Computed values

Q: What does r²SCAN with semicore states give for an In atom (bonded to 6 O at 2.13 to 2.32 Å) in amorphous In-Zn mixed oxide with a molar In-to-Zn ratio of 1:3 (defect-free, melt-quenched sample 2) (remark: such values missed their lab check, which had only other elements; a learned potential made the glass)?
A: The quadrupole coupling C_Q of ¹¹⁵In is 137 MHz.